Simulation summary

PET-OMat-S (machine-learned potential) predicts that SnMgPSb (I2$_1$2$_1$2$_1$, no. 24) has a compression modulus of 42 GPa.
revTPSS predicts that Sc$_5$SiSe$_4$S (C2/m, no. 12) has an average DOS within approximately ±0.4 eV of the Fermi level of 0.240 states/eV per atom.
HSE predicts that BiCr$_2$Te$_6$ (P$\bar{3}$1m, no. 162) has a highest spin moment of any atom of 3.158 μB.
MS1 predicts that Ga4As3Sb (P-4m2) has a volume per atom of 24.6 Å³ per atom.
MACE-MPA-0 (machine-learned potential) gives FeMg$_2$H$_6$ (Fm$\bar{3}$m, no. 225) (+2.25% [110]/[001] shear strain) an E(ε) − E(0) of 0.720 meV per atom and a shear stress component of 1.423 GPa.
OFR2 gives Ti3SbO2 (P-3m1) a volume per atom of 12.7 Å³ per atom.
LDA gives In3GaP3Sb (Amm2) an E$_{form}$ of -0.19 eV atom⁻¹.
r²SCAN predicts that YbRbSe$_2$ (R$\bar{3}$m, no. 166) (+0.5% (0001) biaxial strain) (remark: 4f levels left out) has an E(ε) − E(0) of 0.398 meV per atom and a direction-averaged in-plane stress σ$_{ip}$ (positive for tension) of 0.436 GPa.